cubic diamond (carbon), substitutional germanium dopant neighboring a substitutional boron dopant, charge 0, spin 1/2, about C3v symmetry, nucleus: C with 4 C at 1.52 to 1.56 Å, 4.23 Å from the atom with the most spin, mean of 3 alike | r2SCAN on HSE06 geometries (remark: in a test radical the isotropic part was over 25% off the all-electron value) | isotropic ¹³C hyperfine coupling a 7.29 MHz | axial ¹³C hyperfine coupling b (A∥ = a + 2b) 2.67 MHz
4H-carborundum, silicon-on-carbon antisite defect neighboring a substitutional chlorine impurity at the carbon site, 4H polytype, charge +2, spin 1/2, on the hexagonal site of C and the quasi-cubic site of C, about Cs symmetry, nucleus: C with 4 Si at 1.87 to 1.90 Å, 4.37 Å from the atom with the most spin, mean of 2 alike | DD-PBE0 on HSE06 geometries | isotropic ¹³C hyperfine coupling a 20.9 MHz | axial ¹³C hyperfine coupling b (A∥ = a + 2b) 1.16 MHz | net spin on the atom (in its Voronoi cell) 0.013 electrons